{"formula": "Ca3MgSe4", "sg": "P4/mmm", "case": "electrons", "xc": "r2SCAN + SOC", "thermoelectric power (TEP) at 600 K with doping of 1e+18 per cubic centimetre [uV/K]": -530, "thermoelectric power (TEP) at 600 K with doping of 1e+19 per cubic centimetre [uV/K]": -333, "thermoelectric power (TEP) at 600 K with doping of 1e+20 per cubic centimetre [uV/K]": -153, "thermoelectric power (TEP) at 600 K with doping of 1e+21 per cubic centimetre [uV/K]": -55}
{"formula": "rhombohedral Ba₄Nb₂TeO₁₂", "sg": "No. 160", "case": "positive charge carriers (holes)", "xc": "HSE06 + SOC", "remark": "The holes are so heavy that they may hop rather than move in bands, which the calculation assumes", "thermoelectric power (TEP) at 600 K with doping of 1e+18 per cubic centimetre [uV/K]": 823, "thermoelectric power (TEP) at 600 K with doping of 1e+19 per cubic centimetre [uV/K]": 625, "thermoelectric power (TEP) at 600 K with doping of 1e+20 per cubic centimetre [uV/K]": 426, "thermoelectric power (TEP) at 600 K with doping of 1e+21 per cubic centimetre [uV/K]": 226}
{"formula": "CaZn7O8", "sg": "P3m1", "case": "electrons", "xc": "r2SCAN + SOC", "thermoelectric power (TEP) at 600 K with doping of 1e+18 per cubic centimetre [uV/K]": -398, "thermoelectric power (TEP) at 600 K with doping of 1e+19 per cubic centimetre [uV/K]": -209, "thermoelectric power (TEP) at 600 K with doping of 1e+20 per cubic centimetre [uV/K]": -70}
{"formula": "chalcopyrite GaAlAs₂", "case": "positive charge carriers (holes)", "xc": "HSE06 + SOC", "thermoelectric power (TEP) at 600 K with doping of 1e+18 per cubic centimetre [uV/K]": 574, "thermoelectric power (TEP) at 600 K with doping of 1e+19 per cubic centimetre [uV/K]": 377, "thermoelectric power (TEP) at 600 K with doping of 1e+20 per cubic centimetre [uV/K]": 198, "thermoelectric power (TEP) at 600 K with doping of 1e+21 per cubic centimetre [uV/K]": 83}
{"formula": "Y3IrO6", "sg": "R-3", "case": "holes", "xc": "r2SCAN + SOC", "remark": "The holes are so heavy that they may hop rather than move in bands, which the calculation assumes", "thermoelectric power (TEP) at 600 K with doping of 1e+18 per cubic centimetre [uV/K]": 766, "thermoelectric power (TEP) at 600 K with doping of 1e+19 per cubic centimetre [uV/K]": 568, "thermoelectric power (TEP) at 600 K with doping of 1e+20 per cubic centimetre [uV/K]": 368, "thermoelectric power (TEP) at 600 K with doping of 1e+21 per cubic centimetre [uV/K]": 159}
{"formula": "triclinic Sr₂P₂TeO₉", "sg": "No. 2", "case": "electron carriers", "xc": "HSE06 + SOC", "thermoelectric power (TEP) at 600 K with doping of 1e+18 per cubic centimetre [uV/K]": -666, "thermoelectric power (TEP) at 600 K with doping of 1e+19 per cubic centimetre [uV/K]": -467, "thermoelectric power (TEP) at 600 K with doping of 1e+20 per cubic centimetre [uV/K]": -269, "thermoelectric power (TEP) at 600 K with doping of 1e+21 per cubic centimetre [uV/K]": -78}
{"formula": "triclinic ZnInGaTeSe₃", "sg": "No. 1", "case": "positive charge carriers (holes)", "xc": "HSE06 + SOC", "thermoelectric power (TEP) at 600 K with doping of 1e+18 per cubic centimetre [uV/K]": 571, "thermoelectric power (TEP) at 600 K with doping of 1e+19 per cubic centimetre [uV/K]": 376, "thermoelectric power (TEP) at 600 K with doping of 1e+20 per cubic centimetre [uV/K]": 205, "thermoelectric power (TEP) at 600 K with doping of 1e+21 per cubic centimetre [uV/K]": 94}
{"formula": "trigonal BaAgInF₆", "sg": "No. 149", "case": "positive charge carriers (holes)", "xc": "HSE06 + SOC", "remark": "The holes are so heavy that they may hop rather than move in bands, which the calculation assumes", "thermoelectric power (TEP) at 600 K with doping of 1e+18 per cubic centimetre [uV/K]": 864, "thermoelectric power (TEP) at 600 K with doping of 1e+19 per cubic centimetre [uV/K]": 666, "thermoelectric power (TEP) at 600 K with doping of 1e+20 per cubic centimetre [uV/K]": 467, "thermoelectric power (TEP) at 600 K with doping of 1e+21 per cubic centimetre [uV/K]": 267}